Simulation summary

According to DD-PBE0 on HSE06 geometries, Al on Si's site next to B on Si's site in 4H-SiC (space group P63mc) (4H polytype, charge -1, spin 1/2, on the hexagonal site of Si and the quasi-cubic site of Si, about Cs symmetry, nucleus: C with 4 Si at 1.88 to 1.90 Å, 2.94 Å from the atom with the most spin, mean of 2 alike) has an isotropic ¹³C hyperfine coupling a of 13.9 MHz, an axial ¹³C hyperfine coupling b (A∥ = a + 2b) of 5.29 MHz and a net spin on the atom (in its Voronoi cell) of 0.047 electrons.

At the r2SCAN on HSE06 geometries level, the Be–vacancy complex ($\mathrm{Be_{C}}$–$\mathrm{V_{C}}$) in carbon (C) (space group Fd$\bar{3}$m, no. 227) (charge +1, spin 1/2, about Cs symmetry, nucleus: C with 4 C at 1.52 to 1.56 Å, 3.99 Å from the atom with the most spin, mean of 4 alike) (remark: may not be the lowest state of this charge; in a test radical the isotropic part was over 25% off the all-electron value) shows an isotropic ¹³C hyperfine coupling a of 12.8 MHz and an axial ¹³C hyperfine coupling b (A∥ = a + 2b) of 1.94 MHz.